Q: What does r²SCAN+rVV10 give for Na single atom on defective free-standing 1H-MoSe₂ monolayer with a seven-atom vacancy (1 Mo + its 6 Se neighbours) (remark: not checked against measurements; the empty opening is metastable; leaving the opening costs more)?
A: The trans-sheet penetration energy barrier measured from the as-landed position is 0.34 eV and the penetration barrier through the sheet from the most stable site is 0.36 eV.

Task: estimate the RPBE-D3(0) on r²SCAN+rVV10 geometries result for one O atom on free-standing monolayer 1H-MoS2 with one S vacancy in the upper face (remark: r2SCAN+rVV10 missed the one such barrier measured; bonds of the sheet break open; the guest pulls one of the sheet's atoms from its place; assumes that the spin changes freely; partly strain, at r2SCAN+rVV10's lattice constant).
Answer: barrier for passage through the layer for an atom arriving from above, measured from where it lands 6.14 eV and below-to-above crossing barrier from the landing site 2.95 eV

Q: What does RPBE-D3(0) on r²SCAN+rVV10 geometries give for single Se atom on free-standing graphene, V6 pore, 6 rim C–H terminations (one H per rim atom) (remark: r2SCAN+rVV10 missed the one such barrier measured; the atom probably desorbs more easily than it passes; partly strain, at r2SCAN+rVV10's lattice constant)?
A: The energy barrier from its landing spot through the sheet to the opposite side is 1.02 eV.

Task: estimate the r²SCAN+rVV10 result for one C atom on free-standing graphene with a divacancy whose 4 rim atoms are replaced by N and O in turn (remark: r2SCAN+rVV10 missed the one such barrier measured; only between two bound sites, not for getting free; assumes that the spin changes freely; leaving the opening costs more; changing places with one of the sheet's atoms may be far easier).
Answer: energy barrier from its landing spot through the sheet to the opposite side 1.10 eV